At the MACE-MPA-0 (machine-learned potential) level, GeZn₂O₃ (P3m1, no. 156) shows a wavenumber of the lowest-lying optical phonon at the Brillouin zone centre (negative if imaginary) of 34.72 cm⁻¹. According to SevenNet-l3i5 (machine-learned potential), HfGeZr₂Se₈ (P4̄2m, no. 111) has a wavenumber of the lowest-lying optical phonon at the Brillouin zone centre (negative if imaginary) of 64.59 cm⁻¹. According to PET-OMAD-S (machine-learned potential), Na2SnPbI6 (P4/m) has a wavenumber of the lowest-lying optical phonon at the Brillouin zone centre (negative if imaginary) of -52.88 cm⁻¹. According to LDA, trigonal Te (P3121) (+3.6% biaxial strain in the (0001) plane, other dimensions held) has a wavenumber of the lowest-lying optical phonon at the Brillouin zone centre (negative if imaginary) of 82.77 cm⁻¹.